Calculated properties

According to LDA (VWN), the (110) facet of antifluorite Li₂S (slab thickness = 6.0 Å) has a calculated minimum direct band gap of 3.180 eV.

At the DFT (PBEsol) level, ordered Ta₀.₅Nb₀.₅N [Cm] shows a mean density of states in a window of roughly ±0.4 eV centred on E_F of 0.131 states/eV per atom.